First-principles data

La2Pt4CuAl3 (P-4m2) was studied in r2SCAN meta-GGA, where its width of hyperbolic range equals 0.00 eV and its mean interband ε2 from 800 to 2500 nm equals 37. Within r2SCAN meta-GGA, InCu3Sc4 (R-3m, no. 166) is found to have a mean Bader charge (Sc) of 1.47 e, a mean Bader charge (Cu) of -1.51 e and a mean Bader charge (In) of -1.37 e.